First-principles data

[GGA-PBEsol] C in place of O in a stack of (010) monoclinic ZrO2 between (001) TiN electrodes, 3.1 Å from the electrode's outer plane at interface 1, in the monoclinic ZrO2, at a site bonded to 1 Ti + 2 Zr, 9.2×10¹³ per cm² (remark: one site in one model; the defect moves or rebonds away from this site; includes a wider rearrangement of the stack; not checked against measurements): formation energy E_form at the metal electrode's Fermi level (chemical potentials from graphite and the O2 molecule) = 6.01 eV
[r²SCAN] O_i in an a-HfO2 stack with TiN(001) electrodes on both sides, located in the electrode at a distance of 3.2 Å from interface #1, areal concentration 8.6×10¹³ cm⁻² (remark: one site in one model; not checked against measurements): formation energy with EF at the electrode Fermi level, relative to O2 molecules = 1.59 eV